Simulation summary

β-Si3N4(0001) with surface densities of 6.0 nm⁻² for NH2 and 6.0 nm⁻² for NH, band of the bend of NH bonded to two Si (mixed with the antisymmetric Si-N stretch of NH bonded to two Si; the higher in wavenumber of 2 such; one mode per cell) at the reacting site after the step N-H* + MoCl5 → N-MoCl4* + HCl, lateral cell size 1.5 nm²
functional: DFT-PBEsol
remark: such values missed their lab check in r2SCAN+rVV10; the product may have lower forms
harmonic vibrational wavenumber ν̃: 1129 cm-1

otherwise H-covered Si(001)-2×1, band of the Si-Cl stretch of Cl bonded to Si (mixed with the motion of the slab's own bonds; one mode per cell) at the reacting site before the step Cl* + H* → HCl(g) (with both atoms from the first of two neighbouring top atoms that aren't dimerised (SiH-Cl and GeH-H); each site atom also has an outer H), 2.4 nm² cell
functional: rev-vdW-DF2
harmonic vibrational wavenumber ν̃: 508 cm-1

amorphous SiO2 with 4.1 OH per nm², band of the bend of OH bonded to Si (the higher in wavenumber of 2 such; one mode per cell) at the reacting site after the step O-SiHCl2* + H2O → O-SiHCl(OH)* + HCl (earlier: SiHCl3 binds at O-H and loses Cl as HCl), 1.5 nm² cell
functional: DFT-PBEsol
remark: such values missed their lab check in r2SCAN+rVV10; one small patch, and a learned potential made the glass; the product may have lower forms
harmonic vibrational wavenumber ν̃: 1278 cm-1

bare Mo(110) surface, gain peak (mostly the antisymmetric C-H stretch of CH3 bonded to C) in the infrared difference spectrum (after less before, reacting groups only, field normal to the surface, 20 cm-1 line width) of the step EtSH → SEt* + H* (EtSH dissociates at a bond to H), lateral cell size 1.1 nm²
functional: r²SCAN+rVV10
remark: such values missed their lab check in r2SCAN+rVV10; the product may have lower forms
harmonic vibrational wavenumber ν̃: 3093 cm-1

Ga1 N1, complex formed by boron incorporated on the gallium sublattice and magnesium incorporated on the gallium sublattice, charge -1, C1 symmetry, local vibrational mode: the highest of 8
functional: DFT (r2SCAN)
ω_harm: 804 cm-1
harmonic vibrational frequency with the defect's ¹¹B replaced by ¹⁰B: 825 cm-1
harmonic frequency ω with nitrogen-15 substituted for one nitrogen-14 atom at a distance of 1.59 Å from the defect's boron: 801 cm-1

hydroxylated α-Al2O3(0001) surface with 15.3 bridging OH groups per nm², band of the symmetric C-H stretch of CH3 bonded to Si (3 modes per cell) at the reacting site after the step O-H* + SiMe3Cl → O-SiMe3* + HCl, lateral cell size 1.4 nm²
functional: r²SCAN+rVV10
remark: such values missed their lab check in r2SCAN+rVV10; the product may have lower forms
intensity-weighted mean harmonic frequency: 3003 cm-1
Morse-corrected vibrational frequency: 2875 cm-1
ν̃_harm with H replaced by ²H: 2157 cm-1

aminated monoclinic HfO2(001), with 3.8 bridging NH2 and 3.8 bridging OH per nm², band of the bend of OH bonded to two Hf (the lower in wavenumber of 2 such; 4 modes per cell), lateral cell size 1.1 nm²
functional: rev-vdW-DF2
remark: such values missed their lab check in r2SCAN+rVV10
intensity-weighted mean harmonic frequency: 846 cm-1

hydroxylated bixbyite-type In2O3(111) (3.4 bridging OH nm⁻²), band of the symmetric C-H stretch of CH3 bonded to Si (3 modes per cell) at the reacting site after the step O-H* + SiMe3(NMe2) → O-SiMe3* + HNMe2, lateral cell size 1.8 nm²
functional: DFT-PBEsol
remark: such values missed their lab check in r2SCAN+rVV10; the product may have lower forms
intensity-weighted mean harmonic frequency: 2926 cm-1